Simulation summary

mBEEF run on AlW₂ in I4/mcm finished: volume per atom = 15 A^3/atom
r²SCAN run on Al₄PdNiRu₄ in Amm2 finished: volume per atom = 13 A^3/atom
TM run on Zn2SiO4 in I-42m, at 3 GPa finished: calculated electronic band gap = 2.7 eV [experimental value: Zn2SiO4 (willemite, R-3) at ambient pressure: band gap 5.4 eV]
r²SCAN run on CdBeO₂ in I-42d, at p = 3 GPa finished: volume per atom = 10 A^3/atom
GGA-PBEsol run on Ag₄Mg₂La in I4/mmm finished: frequency of the lowest Γ-point optical mode (negative values denote imaginary frequencies) = 72.82 cm^-1, phonon-limited basal-plane resistivity at 300 K = 18.93 micro-ohm cm, phonon resistivity ρph parallel to c at T = 300 K = 16.20 micro-ohm cm, total EPC strength λ = 0.399, electron mean free path λ (300 K) = 7.831 nm
PET-OMat-S (machine-learned potential) run on CrWTa₄ in P4/mmm finished: Voigt–Reuss–Hill shear modulus = 49.05 GPa, polycrystalline Young's modulus (Hill) = 136.4 GPa, second-order elastic constant C11 = 310.7 GPa, second-order elastic constant C12 = 158.8 GPa, second-order elastic constant C13 = 161.0 GPa, second-order elastic constant C33 = 291.9 GPa
LAK run on ZnYMgCa in P4mm (remark: doubtful: it includes the strain energy of another functional's geometry) finished: E_f = -0.2 eV atom⁻¹
r²SCAN run on Y₄AsBiSb₂ in Cmmm finished: density of states within about 0.2 eV of the Fermi energy = 0.114 states/eV per atom
GFN1-xTB (tight binding) run on ordered AlAs₀.₅P₀.₂₅Sb₀.₂₅ in I-4 finished: Voigt–Reuss–Hill shear modulus = 27.60 GPa, polycrystalline Young's modulus (Hill) = 73.19 GPa, second-order elastic constant C11 = 94.55 GPa, second-order elastic constant C12 = 58.73 GPa, second-order elastic constant C13 = 58.11 GPa, second-order elastic constant C33 = 91.61 GPa
GGA-PBEsol run on ordered In₀.₅Ga₀.₅Bi in P3m1 finished: Voigt–Reuss–Hill shear modulus = 14.91 GPa, polycrystalline Young's modulus (Hill) = 39.57 GPa, second-order elastic constant C11 = 59.93 GPa, second-order elastic constant C12 = 29.98 GPa, second-order elastic constant C13 = 23.83 GPa, second-order elastic constant C33 = 67.38 GPa
r²SCAN run on GaAl₂Ag₃Au₃Y₃ in Imm2 finished: density of states within about 0.4 eV of the Fermi energy = 0.353 states/eV per atom
HSE12s run on AlCrF₆ in R-3 finished: frequency of the lowest Γ-point optical mode (negative values denote imaginary frequencies) = 91.94 cm^-1
GGA-PBEsol run on Cu₂ScLuO₂Se₂ in P4mm finished: bulk modulus B0 = 98 GPa
r2SCAN+rVV10 run on Ba2Co2Zn in R-3m finished: E_f = 0.1 eV atom⁻¹
r²SCAN run on InNb₆Ti in Pm-3 (remark: doubtful) finished: room-temperature resistivity = 113 micro-ohm cm
HSE06 run on AlIn₂P₂As in Cm, at p = 1 GPa (remark: without LO-TO splitting) finished: top zone-centre optical mode = 417 cm^-1